the Mg₄Pd₂Ag₃(10-10) surface (space group No. 164) (3.9 Å film) was studied in r2SCAN+D3(BJ)-ATM (remark: doubtful), where its density of states within about 0.2 eV of the Fermi energy equals 0.263 states/eV per atom.
the SrAu₂AgZn₂(11-20) surface (space group No. 164) (6.7 Å film) was studied in DFT-r2SCAN (remark: doubtful), where its density of states within about 0.2 eV of the Fermi energy equals 0.254 states/eV per atom.
Sr₂AgGa (space group No. 123) was studied in DFT-r2SCAN, where its density of states within about 0.2 eV of the Fermi energy equals 0.711 states/eV per atom.
Ir₃RhCo₄ (space group No. 160) was studied in DFT (LDA), where its density of states within about 0.2 eV of the Fermi energy equals 1.245 states/eV per atom, its DOS spin polarization near EF equals -32.18 % and its highest spin moment of any atom equals 1.679 μB.
the MgHf₂C(11-20) surface (space group No. 166) (4.9 Å film) was studied in DFT-PBEsol, where its density of states within about 0.2 eV of the Fermi energy equals 1.100 states/eV per atom.
Ni₄Al (space group No. 87) was studied in rVV10, where its density of states within about 0.2 eV of the Fermi energy equals 1.364 states/eV per atom.
Within MS1, the (101) surface of MgYSc4 (space group P4/mmm) (9.6 Å film) is found to have a density of states within about 0.2 eV of the Fermi energy of 1.537 states/eV per atom.
Within DFT-r2SCAN, the Nb₈Ir(100) surface (space group No. 139) (9.7 Å film) is found to have a density of states within about 0.2 eV of the Fermi energy of 1.056 states/eV per atom.
Within vdW-DF3-opt2, Y₄Ru₂Ag (space group No. 166) is found to have a density of states within about 0.2 eV of the Fermi energy of 0.503 states/eV per atom.
Within DFT-PBEsol, the (110) surface of VPd2Zn (space group P4/mmm) (3.9 Å film) is found to have a density of states within about 0.2 eV of the Fermi energy of 1.151 states/eV per atom.
A slab model of the (100) surface of Hf₂Co₂In (about 7 Å thick (on the ordered crystal's own axes), with Mn for the outermost Co) was studied in HSEsol, where its density of states within about 0.2 eV of the Fermi energy equals 0.433 states/eV per atom, its DOS spin polarization near EF equals 36.17 % and its highest spin moment of any atom equals 4.220 μB.
Within r2SCAN+D3(BJ), the (100) surface of HfTi2O (space group Cmmm) (9.2 Å film) is found to have a density of states within about 0.2 eV of the Fermi energy of 0.765 states/eV per atom.
The (111) face of Se (selenium) (space group No. 221) (9.7 Å film) was studied in vdW-DF3-opt1 (remark: doubtful), where its density of states within about 0.2 eV of the Fermi energy equals 0.559 states/eV per atom.
Within r2SCAN-L, Hf₃TiP₄ (space group No. 156) is found to have a density of states within about 0.2 eV of the Fermi energy of 0.313 states/eV per atom.
A slab model of the (100) surface of TiIrAl₂ (about 8 Å thick, with Pt for the outermost Al) was studied in DFT-PBEsol, where its density of states within about 0.2 eV of the Fermi energy equals 0.526 states/eV per atom.
Within DFT-PBEsol, the TaPt₄(001) surface (space group No. 87) (11.7 Å film) is found to have a density of states within about 0.2 eV of the Fermi energy of 0.760 states/eV per atom.
Within DFT-r2SCAN, the (010) surface of Y2PdCuAl4 (space group Amm2) (10.6 Å film) is found to have a density of states within about 0.2 eV of the Fermi energy of 0.441 states/eV per atom.
Within r2SCAN+rVV10, the TiCrAlC(11-20) surface (space group No. 187) (4.4 Å film) is found to have a density of states within about 0.2 eV of the Fermi energy of 0.495 states/eV per atom.
Within DFT (LDA), the Ir₂NiO₆(100) surface (space group No. 136) (4.4 Å film) is found to have a density of states within about 0.2 eV of the Fermi energy of 0.935 states/eV per atom, a DOS spin polarization near EF of -9.58 % and a highest spin moment of any atom of 0.294 μB.
Hf₂RuRh (space group No. 225) was studied in r2SCAN+rVV10+SOC, where its density of states within about 0.2 eV of the Fermi energy equals 0.739 states/eV per atom and its mean Fermi velocity ⟨vF⟩ equals 4.201 10⁵ m/s.
the TaWSi(010) surface (space group No. 46) (6.0 Å film) was studied in vdW-DF-cx, where its density of states within about 0.2 eV of the Fermi energy equals 0.869 states/eV per atom.
the V₅Mo₃(110) surface (space group No. 123) (10.7 Å film) was studied in r2SCAN+rVV10, where its density of states within about 0.2 eV of the Fermi energy equals 0.913 states/eV per atom.
the BaMn₂Bi₂(100) surface (space group No. 139) (4.5 Å film) was studied in DFT-HSE06 (remark: not the ground state), where its density of states within about 0.2 eV of the Fermi energy equals 0.414 states/eV per atom, its DOS spin polarization near EF equals -41.09 % and its highest spin moment of any atom equals 4.517 μB.
Within DFT-HSE06, the Ca₃La₄(101) surface (space group No. 139) (11.1 Å film) is found to have a density of states within about 0.2 eV of the Fermi energy of 1.003 states/eV per atom.